| Compound | Space group | System | Functional | Remark | a_iso(⁹¹Zr) [MHz] |
|---|---|---|---|---|---|
| monoclinic zirconia | P2_1/c, #14 | Sc dopant on a Zr site adjacent to a Sc dopant on a Zr site, charge -1, spin 1/2, about C1 symmetry, nucleus: Zr with 7 O at 2.05 to 2.24 Å, 2.24 Å from the atom with the most spin | r2SCAN on HSE06 geometries | this charge is never the stable one; the isotropic part is numerically unsure by about 3 MHz; the isotropic part lacks core polarization; in a test radical the isotropic part was over 25% off the all-electron value | 9.34 |
| ordered Hf0.5Zr0.5O2 | Pc, #7 | F dopant on an O site adjacent to an Al dopant on a Hf site, polar orthorhombic phase, Hf and Zr in alternate (001) planes, charge -1, spin 1/2, on the O site with 2 Hf and 1 Zr at a mean 2.11 Å, about C1 symmetry, nucleus: Zr with 7 O at 2.07 to 2.26 Å, 3.52 Å from the atom with the most spin | DD-PBE0 on HSE06 geometries | hardly checked against measurements for such a metal; much of the isotropic part may be the PAW potential's error; the isotropic part is numerically unsure by about 3 MHz; the orbital term is left out, and may be large; the isotropic part lacks core polarization | -17.1 |